orthorhombic (Pca2_1) ZrO$_2$(111) ferroelectric capacitor with Ru(0001) electrodes at zero bias, 6 cation planes thick, hcp Ru strained to fit the film, abrupt single-domain model, polarization counted from cubic fluorite, with 1 O removed for each outermost cation at its top interface, polarized toward the top interface by LDA on r2SCAN+rVV10 geometries (remark: not checked against measurements; includes any change in the interface's reconstruction) => ΔE vs. stoichiometric interface (ref. O$_2$, 0 K, no correction) 4.47 eV per O removed